Ta2Si(101) surface (space group I4/mcm), film thickness 9.8 Å
functional: PBE
surface energy per unit area: 2.58 J m⁻²